{"formula": "ordered Sn0.5Ge0.5Se0.125Te0.875", "sg": "#1", "case": "neutral tellurium antisite on the germanium site (site 2 of 4), calculated in a cell of 32 atoms", "xc": "B1WC", "remark": "doubtful", "theoretical widest DOS gap near the Fermi level EF [eV]": 0.662, "theoretical energy separation between the highest filled and lowest empty states [eV]": 0.662}
{"formula": "GaPdLa", "sg": "#187", "case": "neutral hydrogen in an interstitial position, calculated in a cell of 36 atoms", "xc": "GGA-PBEsol", "density of states N(E) averaged over approximately EF ± 0.4 eV [states/eV per atom]": 0.745}